First-principles data

We ran r2SCAN+rVV10 on monoclinic (P21/c) ZrO2 with Sc on 3.12% of cation sites and F on 1.56% of anion sites (stress-free, one quasi-random Zr31ScO63F cell) and found that its ECN of F is 2.9 and its average bond length l_av of F is 2.195 angstrom.

We ran r2SCAN+rVV10 on tetragonal (P42/nmc) ZrO2 with Al on 12.5% of the cation sites and F on 6.25% of the anion sites (stress-free, one quasi-random Zr28Al4O60F4 cell) and found that its ECN of F is 2.0 and its average bond length l_av of F is 2.040 angstrom.